bare TiN(100), reaction 2 PC4H10O3* → PC4H10O2* + PC4H9O3* + HO* at a full inhibitor layer of butylphosphonic acid (bound by BuPO3H2 → PC4H10O3* + ½ H2; 5.6 per nm²), 1.78 nm² cell / RPBE//r2SCAN+rVV10 (remark: r2SCAN+rVV10 missed its lab check on layers' densities and losses) / Ea 2.95 eV
hydroxyl-covered (-111) face of monoclinic-phase HfO2 with 2.3 singly coordinated and 2.3 bridging OH species per nm², reaction O-H* + MoF6 → O-MoF5* + HF (with that O pulled off the surface), supercell area of 1.31 nm² / optB88-vdW//r2SCAN+rVV10 (remark: r2SCAN+rVV10 missed its lab check on barriers; a lower path may exist; includes a rearrangement of the surface; the adsorbed and transition states count from slightly different forms of the surface; the adsorbed molecule has a nearly broken bond) / energy barrier with respect to the adsorbed state 0.67 eV
α-cristobalite SiO2(101) surface with a single-silanol density of 4.9 nm⁻², reaction O-H* + Hf(MeCp)2Me(OMe) → O-Hf(MeCp)2(OMe)* + CH4 (Hf(MeCp)2Me(OMe) = methoxo(methyl)bis(methylcyclopentadienyl)hafnium), supercell area of 1.63 nm² / ωB97M-V//r2SCAN+rVV10 (remark: r2SCAN+rVV10 missed its lab check on barriers) / energy barrier with respect to the adsorbed state 0.96 eV / ΔETS (vs. separated reactants) -0.22 eV
β-Si3N4(0001) functionalized with Si-H (6.0 nm⁻²) and NH (6.0 nm⁻²), reaction Si-H* + Ru(tmm)(CO)3 → Si-Ru(CO)3(tmm·H)* (Ru(tmm)(CO)3 = tricarbonyl(trimethylenemethane)ruthenium), supercell area of 1.50 nm² / ωB97M-V//r2SCAN+rVV10 (remark: r2SCAN+rVV10 missed its lab check on barriers; from a constrained structure, not a true saddle) / energy barrier with respect to the adsorbed state 2.68 eV / ΔETS (vs. separated reactants) 2.09 eV